Computed values

We ran HSE03 on Hf$_2$Pd$_2$Au(0 0 1) surface [Cmcm, No. 63] (film thickness 9.7 Å) (remark: doubtful: it includes the strain energy of another functional's geometry) and found that its surface energy σ is 1.6 J m⁻². We ran SevenNet-0 (machine-learned potential) on ordered Na$_{0.5}$Li$_{0.5}$MnCl$_3$ [R3, No. 146] and found that its compression modulus is 21 GPa.